Simulation summary

Compound & Case & Method & Remark & Stiffness coefficient C44 [GPa] & Stiffness coefficient C55 [GPa] & Stiffness coefficient C66 [GPa] \\
\hline
Pca2₁ HfO2 with Sc on 3.12% and V on 3.12% of the cation sites & zero external stress, one Hf30ScVO64 SQS supercell, one domain, index 1 for the long axis and 3 for the polar axis, pointing along P relative to fluorite & r2SCAN+rVV10 & not checked against measurements & 91 & 87 & 128 \\
Pca2₁ HfO2 with Sc on 3.12% and P on 3.12% of the cation sites & zero external stress, one Hf30ScPO64 SQS supercell, one domain, index 1 for the long axis and 3 for the polar axis, pointing along P relative to fluorite & HSE06 hybrid DFT & not checked against measurements & 91 & 75 & 117 \\
Pca2₁ HfO2 with Ba on 6.25% and W on 6.25% of the cation sites & zero external stress, one Hf28Ba2W2O64 SQS supercell, one domain, index 1 for the long axis and 3 for the polar axis, pointing along P relative to fluorite & GGA-PBEsol & not checked against measurements & 79 & 71 & 105 \\
Pca2₁ Hf0.5Zr0.5O2 with Ge on 6.25% and Ce on 6.25% of the cation sites & zero external stress, one Hf14Zr14Ge2Ce2O64 SQS supercell, one domain, index 1 for the long axis and 3 for the polar axis, pointing along P relative to fluorite & DFT-LDA & not checked against measurements & 78 & 71 & 109 \\
polar orthorhombic (Pca21) ZrO2 with Ca on 6.25% of the cation sites and Ta on 12.5% of the cation sites & stress-free, one quasi-random Zr26Ta4Ca2O64 cell, single domain, axis 1 the long one and 3 along the polarization as counted from fluorite & r2SCAN meta-GGA & not checked against measurements & 78 & 71 & 109 \\